Calculated properties

the asymmetric 48.9° grain boundary (1 -4 0)/(-10 -2 7) (Σ51) in CsCl-type RhAl was studied in r2SCAN, where its radius of the largest empty sphere, measured to the nearest nucleus equals 2.22 Å.
An N atom (bonded to 2 C and Ta; N-C 1.45 Å, N-Ta 2.08 Å) of intact adsorbed Ta(NMe2)5 on pristine iridium (111) substrate (adsorbed at a surface density of 0.98 × 10¹⁴ per cm²) was studied in PBEsol ΔSCF on r²SCAN+rVV10 geometries (remark: its lab check passed, but had no case like this; partly dissociated, with a bond stretched by over 18%; the hole is probably overscreened in this small cell; a charge-transfer final state, so the main line may lie higher), where its BE(N 1s) relative to the Fermi edge with single-line experimental calibration equals 397.85 eV.
Within ωB97X-D3(BJ), the product complex of the gas-phase protolysis TiCl4 + N2H4 → Ti(NH2NH)Cl3 + HCl (singlet) is found to have a r(H–Cl) for the bond made in the reaction of 1.30 Å and a bond order (Mayer) of the H–Cl bond formed on going from reactants to products of 0.93.
Within PBEsol, Al self-diffusion along the Σ3 (111)[1-10] symmetric tilt grain boundary in fcc Al (remark: the same calculation in r2SCAN missed its lab check) is found to have a V_Al formation energy of 0.71 eV and a formation energy of the Al self-interstitial atom (SIA) of 2.82 eV.
The etch step (*O)SiF3 + HCOOH(g) → *OH + SiF3(OCHO)(g) (HCOOH breaking the last Si-O back bond; once the site has reacted with 2 HF) on amorphous SiO₂ slab terminated with OH at an areal density of 4.1 nm⁻² (four-coordinate Si site, Si-F = 1.56/1.57/1.57 Å and Si-O = 1.60 Å in the initial state, 1.60 Å bond dissociates, 1.45 nm² periodic cell) was studied in RPBE//r²SCAN+rVV10 (remark: not checked against measurements; one patch of a glass that a learned potential made; one site of one small amorphous model; the surface is metastable, as it has a lower form), where its reactant adsorption energy (negative if bound) equals 0.09 eV, its ΔE (separated reactants → separated products) equals 0.35 eV, its E(separated products) − E(separated reactants) at the best site found equals 0.21 eV and its ΔE (separated reactants → adsorbed products) equals 0.60 eV.
Within transition-state theory on r²SCAN+rVV10, the reaction Hf(MeCp)2Me(OMe) → Hf(MeCp)2(OMe)* + Me* (Hf(MeCp)2Me(OMe) = methoxo(methyl)bis(methylcyclopentadienyl)hafnium) at a full inhibitor layer of butylphosphonic acid (bound by BuPO3H2 → PC4H10O3* + ½ H2; 5.4 per nm²) on clean (110) surface of tungsten (10 Pa gas pressure, 1.48 nm² cell) (remark: not checked against measurements; a surface atom is drawn up, over an unknown barrier; from a constrained structure, not a true saddle; its electronic state is in doubt; the inhibitors move aside, over an unknown barrier; with estimated vibrations) is found to have a log10 A (s⁻¹), reaction from the adsorbed state, 250 °C of 9.7 and a decadic logarithm of the rate coefficient in s⁻¹ for reaction out of the adsorbed state at 250 °C of -104.2.
Within r2SCAN, an In atom (bonded to 6 O; 3.66 Å from the defect) at an O vacancy holding one H (charge +1; as H on metal; the missing O was bonded to 2 In and 1 Ga; nearest metals Ga at 1.8 Å, In at 2.6 Å, In at 2.6 Å, Ga at 2.9 Å and In at 3.6 Å) in a-In-Ga-O (cation ratio In:Ga = 3:1) (remark: not checked against measurements; a learned potential made the glass; without the cell's charged background, about 0.2 eV higher per unit of positive charge; with the core hole its sign may differ) is found to have a ΔEB(In 1s, initial state) with respect to the pristine-film In average of -0.29 eV and an initial-state contribution to the In 1s binding energy shift, referenced to the same atom with no defect present of -0.02 eV.
Within HISS, the H2O/2OH defect from one additional water molecule in amorphous In-Ga-Zn-O (cation composition 2:1:2) (at a site beside a void where it rests at charge 0 as two hydroxyls, with O bonded to Zn at 2.09 Å, In at 2.25 Å, In at 2.29 Å, and O bonded to Zn at 1.95 Å, In at 2.30 Å) (remark: a learned potential made the glass; not checked against measurements, and a related check on crystals missed; one site in one model) is found to have an E(2 OH) − E(intact molecule) of -0.06 eV.
Tetrakis(dimethylamido)hafnium adsorbed on a full inhibitor layer of ethanol (bound by EtOH + OH* → C2H5O* + H2O; 4.7 per nm²) on a-Ta₂O₅ slab with 4.7 surface OH per nm² (supercell area of 1.27 nm²) was studied in optB88-vdW//r²SCAN+rVV10 (remark: not checked against measurements; one patch of a glass that a learned potential made; the slab has a lower form), where its adsorption energy for molecular (undissociated) adsorption, negative if favorable equals -1.47 eV.
the second transition state in the aqueous cleavage of the Si-O bond of Si(OSiH3)3-OH (a cluster model of SiO2) by NH2OH (by its O) (3 further explicit waters, etchant at 1 mol/L, associative path; at this point: H transfer) was studied in ωB97M-V/SMD//B3LYP-D4, where its Wiberg bond order (WBO) of the silicon–oxygen bond to the leaving group equals 0.50, its IAO charge on the central Si atom equals 1.85 e and its IAO atomic charge on the departing O atom equals -0.81 e.
The reaction N-H* + HfCl4 → N-HfCl3* + HCl at a full inhibitor layer of acetylacetone (enol) (bound by Hacac + NH2* → C5H7O2* + NH3; 3.4 per nm²), less one molecule per cell, on amorphous Si3N4 with 4.3 NH2 and 4.3 NH per nm² (1.16 nm² cell) was studied in HSE06-D3(BJ)//r²SCAN+rVV10 (remark: not checked against measurements; from a constrained structure, not a true saddle; its edge-sharing tetrahedra may be unusually reactive; one patch of a glass that a learned potential made; the slab has a lower form), where its ETS − E(separated reactants) equals -0.25 eV, its activation barrier relative to the adsorbed state equals 1.28 eV and its shift of the transition-state energy by the inhibitor, inhibited less uninhibited surface, each at its best site equals 1.24 eV.
Within r²SCAN+rVV10, the reaction AlCl3(g) → AlCl2* + Cl* (dissociative adsorption; AlCl2 goes to the N atom and Cl to the Ga atom) at two bonded surface atoms (bare Ga and bare N) on adsorbate-free GaN(112̄0) (simulation cell of area 1.14 nm²) (remark: so low a frequency is only rough) is found to have a lower bound on the magnitude of the TS imaginary frequency of 99 cm-1.
Within PBEsol, tetragonal (P42/nmc) HfO2 with Al on 6.25% of the cation sites and compensating vacancies on 1.56% of the O sites (clamped to the polar phase's (001) plane at -3% biaxial strain, in its own lowest orientation, one quasi-random Hf30Al2O63 cell) (remark: not checked against measurements; the tetragonal cell is distorted, and is tetragonal only on average) is found to have a shortest pseudocubic lattice parameter of 4.848 Å, an intermediate axis length of the pseudocubic unit cell of 5.062 Å and a longest pseudocubic lattice constant of 5.230 Å.
gaseous Zn(allyl)Me (name: (allyl)(methyl)zinc) was studied in ωB97X-D3(BJ), where its shortest center-to-ligand Zn-C distance equals 1.942 Å, its max. central atom-ligand distance d(Zn-C) equals 3.703 Å and its C-Zn-allyl angle equals 151 degrees.
Within transition-state theory on r²SCAN+rVV10, the reaction [C5H4N]* + MoO2Cl2 → Cl* + [C5H4N]MoO2Cl* at a full inhibitor layer of pyridine (bound by pyridine → C5H4N* + ½ H2; 4.7 per nm²) on clean (111) surface of copper (10 Pa gas pressure, 1.48 nm² cell) (remark: not checked against measurements; from a constrained structure, not a true saddle; the adsorbed precursor is ionized, so this holds only at about one per cell; with estimated vibrations) is found to have a log10 A (s⁻¹), reaction from the adsorbed state, 400 °C of 12.2 and a decadic logarithm of the rate coefficient in s⁻¹ for reaction out of the adsorbed state at 400 °C of 0.9.
polar orthorhombic (Pca21) HfO2 with Sr on 3.12% of the cation sites and compensating vacancies on 1.56% of the O sites ((001) film at +3% biaxial strain, one quasi-random Hf31SrO63 cell, uniform polarization reversal with the polar and spacer layers swapping roles) was studied in HSE06 on r²SCAN+rVV10 geometries, where its calculated band gap (at the transition state) equals 5.28 eV.
Within r2SCAN, one oxygen atom introduced into the amorphous W₂C structure (averaged over the simulated samples) (remark: not checked against measurements; a learned potential made the glass) is found to have a zero-point correction to the solution energy at the most stable site (from triplet O2 gas) of 0.04 eV.
the isolated neutral N–Cr diatomic system (state: lowest found, ratio: interaction energy / unscreened nuclear repulsion energy) was studied in scalar-relativistic r²SCAN (remark: not checked against measurements), where its screening function χ at an internuclear separation of 0.1 Å equals 0.498, its screening function χ at an internuclear separation of 0.125 Å equals 0.434, its screening function χ at an internuclear separation of 0.15 Å equals 0.381, its screening function χ at an internuclear separation of 0.2 Å equals 0.293, its screening function χ at an internuclear separation of 0.25 Å equals 0.226 and its screening function χ at an internuclear separation of 0.3 Å equals 0.179.
Within LDA, hexagonal wurtzite Al₀.₆₇Sc₀.₃₃N with a cation-site Ca fraction of 4.17% and an anion-site O fraction of 4.17% (zero stress, one Al₃₀Sc₁₆Ca₂N₄₆O₂ special quasirandom structure (SQS)) is found to have a piezoelectrically stiffened longitudinal sound velocity along the c axis of 8.34 km/s.
Within LAK on r²SCAN geometries, an O atom (of a hydroxyl; neighbours In at 2.10 Å (which has 5 O), Zn at 2.17 Å (5 O), In at 2.41 Å (4 O); H at 0.979 Å; 0.98 Å from the defect) at interstitial H (charge -1; as a hydroxyl; nearest metals Zn at 2.3 Å, In at 2.5 Å, Ga at 2.6 Å, In at 2.8 Å and In at 3.4 Å) in amorphous indium gallium zinc oxide with an atomic ratio of In:Ga:Zn = 3:2:1 (remark: such values missed their lab check; a learned potential made the glass; it may ionize in a larger cell; metals trap two of the electrons, and in HSE06 such forms are almost never as stable as charge +1) is found to have a ¹⁷O quadrupole coupling constant (C_Q) of -5.42 MHz and an EFG asymmetry parameter η of 0.39.
Within transition-state theory on r²SCAN+rVV10, the reaction Mo(PhEt)2 → C16H19Mo* + H* (by C-H scission, on the surface's metal atoms; Mo(PhEt)2 = bis(ethylbenzene)molybdenum) at a full inhibitor layer of pyridine (bound by pyridine → C5H4N* + ½ H2; 4.5 per nm²) on bare TiN(100) (1.78 nm² cell, gas at 10 Pa) (remark: not checked against measurements; a structure isn't fully relaxed; its electronic state is in doubt; other bonds change too; the inhibitors move aside, over an unknown barrier; with estimated vibrations) is found to have a log10 of the net rate per site in s⁻¹ at 150 °C, ignoring competing reactions of -24.1, a log10 of the net rate per site in s⁻¹ at 250 °C, ignoring competing reactions of -19.9 and a log10 of the net rate per site in s⁻¹ at 350 °C, ignoring competing reactions of -16.9.
Within a collision-limit estimate on ωB97M-V//PBE0-D3(BJ), the gas-phase reaction Ir(acac)(CO)2 → Ir(acac)(CO) + CO (acac: acetylacetonato) (remark: not checked against measurements) is found to have a log₁₀ of the upper-bound high-pressure-limit rate coefficient in s⁻¹ at 200 °C of -11.7, a log₁₀ of the upper-bound high-pressure-limit rate coefficient in s⁻¹ at 300 °C of -6.4 and a log₁₀ of the upper-bound high-pressure-limit rate coefficient in s⁻¹ at 400 °C of -2.7.
Within HSE06 ΔSCF on r²SCAN+rVV10 geometries, an F atom (bonded to Ga of the surface; F-surface Ga 1.76 Å) of reacted XeF2 (split into Xe (on Zn) and 2 × F (on Ga)) on clean surface of InGaZnO₄ in the amorphous phase (adsorbed at a surface density of 0.86 × 10¹⁴ per cm²) (remark: not checked against measurements; one small patch, and a learned potential made the glass; other products may be lower) is found to have a ΔBE(F 1s) vs. F bonded to Xe in XeF₂(g) of -0.89 eV.
the gas-phase reaction Si(nPr)Cl3 + HF → Si(nPr)FCl2 + HCl was studied in PBE0-D3(BJ), where its reaction enthalpy ΔHr at T = 298 K equals -40.4 kJ mol⁻¹ and its reaction entropy change at 298 K, 1 bar equals 2 J/(mol K).